optB88-vdW//rev-vdW-DF2 gives HCHO* → CH₂* + O* on Cp-precovered Ru(0001) (1.9 Cp/nm²) (slab cell with a surface area of 1.59 nm²) (remark: the same calculation in rev-vdW-DF2 missed its lab check on clean surfaces' barriers) a transition-state energy relative to the adsorbed reactant of 0.81 eV and a reverse activation energy relative to the separately adsorbed products of 1.80 eV.